Computed values

Q: What does r2SCAN give for Sc₆Co₂Zn [Immm]?
A: The max. atomic-sphere spin moment ms is 0.50 μB.

Task: estimate the r²SCAN+rVV10 result for K₂Tl₃InCl₆ [C2/m].
Answer: distance between the nearest potassium and chlorine atoms 3.08 Å, distance between the nearest indium and chlorine atoms 3.15 Å and distance between the nearest thallium and chlorine atoms 3.15 Å

Q: What does HSE06 give for CuIr₅S₈ [F4̄3m]?
A: The calculated band gap Eg is 0.00 eV.

Task: estimate the r2SCAN result for Cs₂UAs₂O₉ [Pmmn].
Answer: As 4s electron count per atom (filled states) 0.5, As 4s-band center vs. VBM (occupied states) -8.13 eV, As 4p electron count per atom (filled states) 1.2, As 4p-band center vs. VBM (occupied states) -4.32 eV, O 2p electron count per atom (filled states) 4.8 and O 2p-band center vs. VBM (occupied states) -2.04 eV

Q: What does r2SCAN give for Y₃P₂S [Immm]?
A: The imaginary part of the dielectric constant due to interband transitions at 0.5 eV is 3.1, the imaginary part of the dielectric constant due to interband transitions at 0.75 eV is 0.98, the imaginary part of the dielectric constant due to interband transitions at 1 eV is 0.45, the imaginary part of the dielectric constant due to interband transitions at 1.25 eV is 0.25, the imaginary part of the dielectric constant due to interband transitions at 1.5 eV is 0.17 and the imaginary part of the dielectric constant due to interband transitions at 2 eV is 2.1.

Q: What does r²SCAN+rVV10 give for Tl₂YNpSe₄ [P2/m]?
A: The distance between the nearest yttrium and selenium atoms is 2.87 Å, the distance between the nearest neptunium and selenium atoms is 2.93 Å and the distance between the nearest thallium and selenium atoms is 3.28 Å.

Task: estimate the r²SCAN+rVV10 result for Ba₂EuCl₇ [P2₁/c].
Answer: m*_DOS (electrons) 5.5 m_e, effective density of states at the conduction band edge at 300 K 3.2e+20 cm^-3, energy offset of the next same-spin conduction band 0.00 eV, energy of the opposite-spin conduction band minimum above the CBM 4.14 eV, mh 20 m_e and hole DOS mass mdh 7.3 m_e

Task: estimate the r2SCAN result for Ba₃HfNb₄O₁₅ [P4bm].
Answer: electric field gradient Vzz at Hf -26.0 ×10²¹ V/m², asymmetry parameter of the electric field gradient at Hf 0.66, Hf NQCC (absolute value) 2121 MHz, maximum hafnium nuclear quadrupole resonance (NQR) frequency 433 MHz, electric field gradient Vzz at Nb -8.49 ×10²¹ V/m² and asymmetry parameter of the electric field gradient at Nb 0.06

Q: What does r2SCAN give for Nd₈CoGa₃ [P6₃mc]?
A: The distance between the nearest neodymium and cobalt atoms is 2.75 Å and the distance between the nearest neodymium and gallium atoms is 3.04 Å.

Task: estimate the r²SCAN+rVV10 result for CaBiAuSe₃ [P2₁/m].
Answer: unscreened free-carrier plasma energy ħω_p 1.56 eV, lowest unscreened intraband plasma energy over electric-field directions 0.18 eV, lowest plasmon energy ħω_pl 16.03 eV, percentage of solar radiation absorbed by an opaque slab 63 %, luminous transmittance T_lum for a 10 nm thin film 37 % and spectral width of the hyperbolic regime 0.00 eV

Q: What does r2SCAN give for Ce₂TaIr₄Si₃ [P4̄m2]?
A: The distance between the nearest iridium and silicon atoms is 2.41 Å, the distance between the nearest tantalum and iridium atoms is 2.53 Å and the distance between the nearest cerium and iridium atoms is 3.17 Å.

Task: estimate the r2SCAN result for Pd₅CuAl₄ [P4/mmm] (remark: metallic, and in good metals electrons carry most of the heat).
Answer: bulk modulus divided by modulus of rigidity 3.51, longitudinal sound velocity vL 5.32 km s⁻¹, sound velocity vT (shear mode) 2.42 km s⁻¹, Debye-averaged speed of sound 2.73 km s⁻¹, θD 337 K and lower limit of lattice thermal conductivity 0.97 W/(m·K)